First-principles data

compound  space group  system  theory  magnesium-25 quadrupole coupling constant eQV_zz/h [MHz]  η_EFG  Voronoi spin population of the atom [electrons]  d-orbital spin population in the atom's PAW sphere [electrons]
MgO  Fm-3m, #225  nitrogen at the oxygen position neighboring titanium at the magnesium position, charge -1, spin 1, about C2 symmetry, nucleus: Mg with 1 N at 2.07 Å and 5 O at 2.13 to 2.15 Å, 2.93 Å from the atom with the most spin, mean of 2 alike  HSE06  -8.79  0.04  0.007  0.001